First-principles data

* normal spinel magnesium aluminate, N substituting for O: DD-RSH-CAM (remark: this method missed its lab check on levels) emission bandwidth at 300 K for electron capture by a center of charge 0 0.87 eV
* ordered Ga0.125Al0.875N (space group Cm, monoclinic), Cr substituting for Ga, an ordered alloy: DD-RSH-CAM (remark: this method missed its lab check on levels) emission bandwidth at 300 K for electron capture by a center of charge +1 0.75 eV
* ordered In0.125Al0.875N (space group Cm, monoclinic), B substituting for N, an ordered alloy, on the 2a site with 4 Al neighbours at a mean 1.94 Å: DD-RSH-CAM emission bandwidth at 300 K for electron capture by a center of charge +1 0.60 eV
* HfO2 (hafnium oxide) (space group Pca2_1, orthorhombic), Mo substituting for Hf: DD-RSH-CAM emission bandwidth at 300 K for electron capture by a center of charge +1 0.73 eV